Formula; Case; Method; N–Si separation averaged over 3 neighbours of the defect's nitrogen atom (64-site supercell, single-k-point sampling) [Å]; B–Si separation averaged over 3 neighbours of the defect's boron atom (64-site supercell, single-k-point sampling) [Å]
diamond cubic silicon; B-N pair (BSi–NSi), defect charge 0, point group C3v; RPBE at r2SCAN's lattice; 1.861; 2.032